Computed values

We ran HSE06+D3(BJ) on C₃H₆O (space group P2₁/c) (at p = 1.5 GPa) and found that its calculated E_gap is 5.26 eV.
When Hf2MnNi3 (space group R-3m) (spins tetrahedral) is calculated with LDA, the calculated E_gap is 0.00 eV.